First-principles data

Formula & Symmetry & Method & Conduction-band density-of-states effective mass [m0] & Effective DOS N$_c$ (T = 300 K) [cm^-3] & Splitting between the lowest and second-lowest conduction bands [eV] & Hole mass [m0] & Density of states effective mass of holes [m0] & Effective density of states for holes at T = 300 K [cm^-3] \\
\hline
monoclinic C$_{15}$H$_{13}$ClN$_2$O & P2$_1$ & r2SCAN+rVV10 & 6.7 & 4.3e+20 & 0.00 & 7.3 & 8.4 & 6.1e+20 \\